Simulation summary

monoclinic Ca3Al2GaSi2NbO14 (C2) was studied in r2SCANh, where its calculated band gap Eg equals 5.27 eV.
rhombohedral Sr2Au3Ge (R-3m) was studied in HSE06, where its calculated band gap Eg equals 0.00 eV.
rhombohedral YInSTe (R3m) was studied in rSCAN, where its calculated band gap Eg equals 1.20 eV.
Within B3PW91, tetragonal NaCa2PO (P4/mmm) is found to have a calculated band gap Eg of 2.27 eV.
Ga3AlSb4 (Amm2) (+2.4% uniaxial strain along [001], other dimensions held) was studied in HSEsol, where its calculated band gap Eg equals 0.81 eV.
Experimentally, unstrained CuAlSe2 (I-42d) has a band gap of 2.6 eV. chalcopyrite copper aluminum diselenide (-1% biaxial strain in the (100) plane) was studied in HSE06, where its calculated band gap Eg equals 2.32 eV.
Within r2SCAN+SOC, monoclinic GeTaSi2C3Sn (Cm) is found to have a calculated band gap Eg of 0.00 eV.
As measured, Ta2O5 (phase not stated) has a band gap of 4.0 eV. B-tantalum pentoxide was studied in HSE06, where its calculated band gap Eg equals 4.73 eV.